DFT results

Within r2SCAN, Nb3Ir2Pt (space group P4/mmm) is found to have a states at the Fermi level of 0.79 per eV per atom. YMg3Al8 (space group P3m1) was studied in r2SCAN, where its states at the Fermi level equals 0.31 per eV per atom.